Computed values

Calculations on Sb2S2Te in #166 (+1.5% biaxial strain in the (0001) plane) with PBEsol+D3 yield a volume of 25.6 Å³/atom.
With DFT-PBEsol, we obtain for ZrCoZn in Imma a volume of 14.5 Å³/atom.